Calculated properties

Q: What does harmonic transition-state theory on rev-vdW-DF2 give for the reaction SiH3N(CH3)2* → N(CH3)2* + SiH3* on Ru/Si-terminated CsCl-type RuSi(110) precovered with 7.2 Cl per nm² (0.97 nm² cell) (remark: this method missed its lab check on clean surfaces' barriers; the surface itself rearranges; the layer rearranges into a higher form than its reference, and a lower one may exist; the barrier may be too high, as the path starts above the reactants' lowest state; only an estimate, as no saddle converged; may be too fast, as any rise to the separated fragments isn't counted)?
A: The log10 of the forward rate constant in s⁻¹ (200 °C) is -19.3, the log10 of the forward rate constant in s⁻¹ (300 °C) is -14.0 and the log10 of the forward rate constant in s⁻¹ (400 °C) is -10.2.

Task: estimate the harmonic transition-state theory on rev-vdW-DF2 result for the reaction Mo(PhEt)2* → Mo(PhEt)* + PhEt* on Mo(110) precovered with 1.1 PhEt per nm² (1.75 nm² cell, PhEt: ethylbenzene) (remark: this method missed its lab check on clean surfaces' barriers; only an estimate, as no saddle converged; may be too fast, as any rise to the separated fragments isn't counted).
Answer: log10 of the forward rate constant in s⁻¹ (200 °C) 1.3, log10 of the forward rate constant in s⁻¹ (300 °C) 3.1 and log10 of the forward rate constant in s⁻¹ (400 °C) 4.4

Task: estimate the harmonic transition-state theory on rev-vdW-DF2 result for the Al(CH3)3* → Al(CH3)2* + CH3* step on acac-precovered Rh(211) (1.7 acac nm⁻²) (1.78 nm² cell, acac: acetylacetonate) (remark: this method missed its lab check on clean surfaces' barriers; an adsorbed state may be short-lived; it may split as it lands; only an estimate, as no saddle converged; may be too fast, as any rise to the separated fragments isn't counted).
Answer: log10 of the forward rate constant in s⁻¹ (200 °C) 10.6, log10 of the forward rate constant in s⁻¹ (300 °C) 11.0 and log10 of the forward rate constant in s⁻¹ (400 °C) 11.4

Task: estimate the harmonic transition-state theory on r²SCAN+rVV10//rev-vdW-DF2 result for the reaction Ru(C6H6)(chd)* + O* → Ru(cyclo[CH2CHCHCHCHCH])(C6H6)* + OH* on Ru(10-11) (chd: 1,3-cyclohexadiene) (remark: the same calculation in rev-vdW-DF2 missed its lab check on barriers).
Answer: log10 of the forward rate constant in s⁻¹ (200 °C, per site at unit coverages) -9.1, log10 of the forward rate constant in s⁻¹ (300 °C, per site at unit coverages) -5.1 and log10 of the forward rate constant in s⁻¹ (400 °C, per site at unit coverages) -2.3

Q: What does harmonic transition-state theory on r²SCAN+rVV10//rev-vdW-DF2 give for the splitting of surface-bound CH3Br into surface-bound CH3 and one bromine adatom on the molybdenum/silicon-terminated (110) face of tetragonal MoSi2 (remark: the same calculation in rev-vdW-DF2 missed its lab check on barriers)?
A: The log10 of the forward rate constant in s⁻¹ (200 °C) is 4.0, the log10 of the forward rate constant in s⁻¹ (300 °C) is 5.6, the log10 of the forward rate constant in s⁻¹ (400 °C) is 6.7, the log10 of the backward rate constant in s⁻¹ (300 °C, per site at unit coverages) is -4.4 and the log10 of the reaction probability per collision from the gas (300 °C) is -2.4.

Q: What does harmonic transition-state theory on rev-vdW-DF2 give for the reaction NiCp(NO)* + H* → Ni(NO)* + CpH* on Ni/Si-terminated NiSi(010) (axes b < a < c) (remark: this method missed its lab check on barriers; the path may rise further; only an estimate, as no saddle converged)?
A: The log10 of the forward rate constant in s⁻¹ (200 °C, per site at unit coverages) is -1.8, the log10 of the forward rate constant in s⁻¹ (300 °C, per site at unit coverages) is 0.7, the log10 of the forward rate constant in s⁻¹ (400 °C, per site at unit coverages) is 2.5 and the log10 of the backward rate constant in s⁻¹ (300 °C, per site at unit coverages) is -1.6.

Q: What does harmonic transition-state theory on optB88-vdW//rev-vdW-DF2 give for the reaction Ti(N(CH3)2)2(NH2)(Cp)* → Ti(HN(CH3)2)(N(CH3)2)Cp(NH)* on N/Ti-terminated TiN(100) (remark: the same calculation in rev-vdW-DF2 missed its lab check on barriers; further bonds break past the saddle)?
A: The log10 of the forward rate constant in s⁻¹ (200 °C) is -4.4, the log10 of the forward rate constant in s⁻¹ (300 °C) is -1.4, the log10 of the forward rate constant in s⁻¹ (400 °C) is 0.6 and the log10 of the backward rate constant in s⁻¹ (300 °C) is 2.3.

Task: estimate the harmonic transition-state theory on RPBE//rev-vdW-DF2 result for splitting of CHCHCCHC* into co-products CHCCHC* and CH* on the (100) face of iridium.
Answer: log10 of the forward rate constant in s⁻¹ (200 °C) 0.6, log10 of the forward rate constant in s⁻¹ (300 °C) 2.8, log10 of the forward rate constant in s⁻¹ (400 °C) 4.4 and log10 of the backward rate constant in s⁻¹ (300 °C, per site at unit coverages) -1.9